Calculated properties

* methylated amorphous SiO<sub>2</sub> with 2.8 Si-CH<sub>3</sub>/nm² and 1.4 OH/nm² (model of SiOCH), reaction O-H* + TaCl5 → O-TaCl4* + HCl, surface cell area 1.45 nm², p = 10 Pa: transition-state theory on optB88-vdW//r2SCAN+rVV10 (remark: r2SCAN+rVV10 missed its lab check on sticking probabilities; one patch of a glass that a learned potential made; the slab may have a lower form) log10 of the net rate per site in s⁻¹ at 150 °C, ignoring competing reactions 4.0, log10 of the net rate per site in s⁻¹ at 250 °C, ignoring competing reactions 3.5, log10 of the net rate per site in s⁻¹ at 350 °C, ignoring competing reactions 2.9, log10 of the net rate per site in s⁻¹ at 450 °C, ignoring competing reactions 2.4
* clean ruthenium (0001) surface, reaction CHO2* → CHO* + O* at a full inhibitor layer of HCOOH (bound by HCOOH → CHO2* + ½ H2; 7.6 per nm²), surface cell area 1.57 nm²: transition-state theory on rev-vdW-DF2//r2SCAN+rVV10 (remark: r2SCAN+rVV10 missed its lab check on layers' densities and losses; a higher saddle may lie on the way; the product can fall back, so it assumes a further step that takes 1 s; the products may lie far above their lowest places; with estimated vibrations) log10 of the net rate per site in s⁻¹ at 150 °C, ignoring competing reactions -21.3, log10 of the net rate per site in s⁻¹ at 250 °C, ignoring competing reactions -17.3, log10 of the net rate per site in s⁻¹ at 350 °C, ignoring competing reactions -14.6, log10 of the net rate per site in s⁻¹ at 450 °C, ignoring competing reactions -12.6